Calculated properties

Task: estimate the DFT (r2SCAN) result for La3Ni2Al7 in R-3m.
Answer: imaginary part of the interband dielectric function at 0.5 eV 62, imaginary part of the interband dielectric function at 0.75 eV 44, imaginary part of the interband dielectric function at 1 eV 32, imaginary part of the interband dielectric function at 1.25 eV 28, imaginary part of the interband dielectric function at 1.5 eV 26 and imaginary part of the interband dielectric function at 2 eV 27